PBEsol gives a film, in (10-10) orientation, of Be2Re (about 11 Å thick, with hafnium in place of the outermost beryllium) a mean nearest-neighbour distance of 2.284 Å, a thickness excluding van der Waals radii of 11.43 Å and a shortest interatomic distance between a substituted site and the remainder of the film of 2.619 Å. r2SCAN predicts that the (110) surface of BaAu2InSn [P4/nmm] (7.3 Å film) has a mean nearest-neighbour distance of 2.899 Å, a geometric slab thickness excluding atomic radii of 5.311 Å and a shortest interatomic distance of 2.700 Å. HSE06 gives the (001) surface plane of tetragonal Hf2TiO6 [P4_2/mnm] (film thickness 9.4 Å) a mean nearest-neighbour distance of 1.902 Å, a geometric slab thickness excluding atomic radii of 7.835 Å and a shortest interatomic distance of 1.824 Å. PBEsol gives the (100) surface plane of tetragonal USbSe [P4/nmm] (film thickness 6.1 Å) a mean nearest-neighbour distance of 2.870 Å, a geometric slab thickness excluding atomic radii of 4.458 Å and a shortest interatomic distance of 2.765 Å. r2SCAN predicts that the (11-20) surface plane of trigonal Hf3VAl2C2 [P3m1] (film thickness 6.3 Å) has a mean nearest-neighbour distance of 2.234 Å, a geometric slab thickness excluding atomic radii of 4.871 Å and a shortest interatomic distance of 1.905 Å. r2SCAN gives the (110) surface plane of orthorhombic YAlC [Cmcm] (film thickness 13.0 Å) a mean nearest-neighbour distance of 2.143 Å, a geometric slab thickness excluding atomic radii of 12.07 Å and a shortest interatomic distance of 1.964 Å. PBEsol gives the (110) surface of Ti2FeCoSb2 [I-42d] (6.2 Å film) a mean nearest-neighbour distance of 2.421 Å, a geometric slab thickness excluding atomic radii of 4.382 Å and a shortest interatomic distance of 2.349 Å. r2SCAN predicts that the (11-20) surface plane of hexagonal Sc4C2SbTe [P-6m2] (film thickness 5.2 Å) has a mean nearest-neighbour distance of 2.353 Å, a geometric slab thickness excluding atomic radii of 4.995 Å and a shortest interatomic distance of 2.094 Å. r2SCAN gives the (10-10) surface plane of hexagonal barium dibromide (film thickness 7.3 Å) a mean nearest-neighbour distance of 3.173 Å, a geometric slab thickness excluding atomic radii of 7.217 Å and a shortest interatomic distance of 3.097 Å. r2SCAN+rVV10 gives a sheet of FePbO3 [R-3] (2 layers) a mean nearest-neighbour distance of 1.947 Å, a thickness excluding van der Waals radii of 10.98 Å and an average layer spacing d_avg of 6.525 Å. r2SCAN predicts that the (010) surface of GaAlB2P4 [Cm] (8.7 Å film) has a mean nearest-neighbour distance of 2.055 Å, a geometric slab thickness excluding atomic radii of 7.631 Å and a shortest interatomic distance of 1.918 Å. r2SCAN gives the (110) surface plane of tetragonal Zr2MoCu [P4/mmm] (film thickness 4.7 Å) a mean nearest-neighbour distance of 2.658 Å, a geometric slab thickness excluding atomic radii of 2.354 Å and a shortest interatomic distance of 2.649 Å. r2SCAN gives the (111) surface plane of cubic Y6Al2O [Fm-3m] (film thickness 5.5 Å) a mean nearest-neighbour distance of 2.579 Å, a geometric slab thickness excluding atomic radii of 2.902 Å and a shortest interatomic distance of 2.402 Å. r2SCAN predicts that the (001) surface plane of monoclinic La3NiCu3 [C2/m] (film thickness 14.5 Å) has a mean nearest-neighbour distance of 2.700 Å, a geometric slab thickness excluding atomic radii of 12.48 Å and a shortest interatomic distance of 2.452 Å. r2SCAN predicts that the (100) surface of Ti5WZn2 [I4/mmm] (9.0 Å film) has a mean nearest-neighbour distance of 2.665 Å, a geometric slab thickness excluding atomic radii of 6.976 Å and a shortest interatomic distance of 2.593 Å. r2SCAN gives the (110) surface of NbRhAl2 [P4/mmm] (4.1 Å film) a mean nearest-neighbour distance of 2.562 Å, a geometric slab thickness excluding atomic radii of 2.152 Å and a shortest interatomic distance of 2.510 Å.